Computed values

1. TiWO5 in Pmn2_1, no. 31, (1 0 0) slab, 5.7 Å thick: r²SCAN mean distance to the nearest neighbour 1.775 Å, distance between the film's outermost nuclei 5.725 Å, shortest distance between two atoms 1.693 Å
2. TaNbMo2S8, sheet: GGA-PBE mean distance to the nearest neighbour 2.434 Å, height between the outermost atoms 3.124 Å, lattice constant a 6.558 Å, lattice constant b 11.36 Å, mean distance from Nb to its 6 nearest neighbours 2.465 Å, mean distance from Ta to its 6 nearest neighbours 2.461 Å
3. TiTaSi4 in Amm2, no. 38, (0 1 0) slab, 5.3 Å thick: GGA-PBEsol mean distance to the nearest neighbour 2.487 Å, distance between the film's outermost nuclei 3.826 Å, shortest distance between two atoms 2.389 Å
4. orthorhombic SrCuO2, (0 0 1) slab, 6.0 Å thick: GGA-PBE mean distance to the nearest neighbour 2.048 Å, distance between the film's outermost nuclei 3.994 Å, shortest distance between two atoms 1.859 Å
5. SnGeSb4Te8 in Cm, sheet, 1 layer: PBE+D3(BJ) mean distance to the nearest neighbour 2.970 Å, height between the outermost atoms 11.24 Å, lattice constant a 4.243 Å, lattice constant b 7.355 Å
6. LiAg, film, in (001) orientation,, ~9 Å thick, outermost Ag replaced by Zn: GGA-PBE mean distance to the nearest neighbour 2.695 Å, height between the outermost atoms 7.744 Å, distance from a replaced site to the nearest atom of the rest of the film 2.639 Å
7. LaNiBN in P4/nmm, no. 129, (1 0 0) slab, 5.6 Å thick: GGA-PBE mean distance to the nearest neighbour 1.839 Å, distance between the film's outermost nuclei 3.659 Å, shortest distance between two atoms 1.372 Å
8. TiSnSe4 in C2/m, no. 12, 2D sheet, 1-layer-thick film: PBE+D3(BJ) mean distance to the nearest neighbour 2.600 Å, height between the outermost atoms 3.180 Å, lattice constant a 3.598 Å, lattice constant b 6.559 Å
9. CoNi2Al3 in Cmmm, (010) surface, 18.4 Å film: GGA-PBE mean distance to the nearest neighbour 2.467 Å, distance between the film's outermost nuclei 16.47 Å, shortest distance between two atoms 2.418 Å
10. ordered W0.6Mo0.4 in Fmmm, no. 69, (0 1 0) slab, 6.8 Å thick: GGA-PBE mean distance to the nearest neighbour 2.691 Å, distance between the film's outermost nuclei 4.351 Å, shortest distance between two atoms 2.689 Å
11. ilmenite zinc tin trioxide, (0001) slab, 4.7 Å thick: GGA-PBEsol mean distance to the nearest neighbour 1.928 Å, distance between the film's outermost nuclei 2.792 Å, shortest distance between two atoms 1.893 Å
12. ordered In0.5Al0.5Sb in R3m, no. 160, (11-20) slab, 4.5 Å thick: GGA-PBE mean distance to the nearest neighbour 2.701 Å, distance between the film's outermost nuclei 3.079 Å, shortest distance between two atoms 2.649 Å
13. Fe2InSb in P2_1, no. 4, (1 0 0) slab, 5.0 Å thick: GGA-PBEsol mean distance to the nearest neighbour 2.470 Å, distance between the film's outermost nuclei 4.411 Å, shortest distance between two atoms 2.317 Å
14. La2SSe2 in P-6m2, (11-20) surface, 4.6 Å film: GGA-PBE mean distance to the nearest neighbour 2.820 Å, distance between the film's outermost nuclei 3.463 Å, shortest distance between two atoms 2.675 Å
15. wurtzite ZnS in P63mc, (11-20) surface, 3.8 Å film: GGA-PBE mean distance to the nearest neighbour 2.264 Å, distance between the film's outermost nuclei 2.165 Å, shortest distance between two atoms 2.264 Å
16. rock-salt lutetium monosulfide in Fm-3m, no. 225, (1 1 0) slab, 7.5 Å thick: GGA-PBEsol mean distance to the nearest neighbour 2.610 Å, distance between the film's outermost nuclei 5.789 Å, shortest distance between two atoms 2.561 Å
17. ordered LiTa0.5Nb0.5O3 in R-3, no. 148, (11-20) slab, 7.7 Å thick: r²SCAN mean distance to the nearest neighbour 1.918 Å, distance between the film's outermost nuclei 7.346 Å, shortest distance between two atoms 1.765 Å
18. ordered Mg0.2Zn0.8S in R3m, no. 160, (11-20) slab, 3.8 Å thick: LDA mean distance to the nearest neighbour 2.226 Å, distance between the film's outermost nuclei 2.555 Å, shortest distance between two atoms 2.199 Å
19. ordered GeSe0.75Te0.25 in Cmc2_1, no. 36, 2D sheet, N = 2 layers: rev-vdW-DF2 mean distance to the nearest neighbour 2.608 Å, height between the outermost atoms 8.855 Å, mean spacing of the layers 5.894 Å
20. ZrSiC2 in P6_3mc, no. 186, (10-10) slab, 8.5 Å thick: GGA-PBEsol mean distance to the nearest neighbour 1.922 Å, distance between the film's outermost nuclei 8.297 Å, shortest distance between two atoms 1.804 Å
21. CoNi2Si6 in Immm, no. 71, (1 0 0) slab, 7.6 Å thick: GGA-PBEsol mean distance to the nearest neighbour 2.307 Å, distance between the film's outermost nuclei 5.780 Å, shortest distance between two atoms 2.263 Å
22. Fe3Ge2 in P-6m2, no. 187, (11-20) slab, 3.9 Å thick: GGA-PBEsol mean distance to the nearest neighbour 2.380 Å, distance between the film's outermost nuclei 2.474 Å, shortest distance between two atoms 2.345 Å
23. 2H-copper aluminum dioxide in P6_3/mmc, no. 194, (11-20) slab, 5.7 Å thick: GGA-PBEsol mean distance to the nearest neighbour 1.809 Å, distance between the film's outermost nuclei 4.424 Å, shortest distance between two atoms 1.766 Å
24. ordered CdS0.8Se0.2 in R3m, no. 160, (11-20) slab, 8.5 Å thick: GGA-PBE mean distance to the nearest neighbour 2.523 Å, distance between the film's outermost nuclei 7.118 Å, shortest distance between two atoms 2.491 Å